With r2SCAN+U, we obtain for Cr(SO4)2 in P1 a stiffness coefficient c44 of 36.0 GPa, a stiffness coefficient c55 of 36.4 GPa, a stiffness coefficient c66 of 24.2 GPa, a stiffness coefficient c14 of 5.9 GPa, a stiffness coefficient c15 of 3.1 GPa and a stiffness coefficient c16 of 1.2 GPa.
Calculations on Rb4BiPu3O12 in I4/mmm with r²SCAN yield a dNN(Pu–O) of 1.99 Å, a dNN(Bi–O) of 2.30 Å and a dNN(Rb–O) of 3.07 Å.